First-principles data

r2SCAN+rVV10 run on (2×2)-O_fcc/Ir(111) at θ_O = 0.25, surface Ir atom (bonded to 9 Ir, and to N of the adsorbate; 1.2 Å below the adsorbate-free surface's top heavy atom) beside intact adsorbed benzotriazole, adsorption density 0.98 nm⁻² finished: shortest bond length Ir-Ir = 2.73 Å, longest bond length Ir-Ir = 2.76 Å, bond length Ir-N (to the adsorbate) = 2.04 Å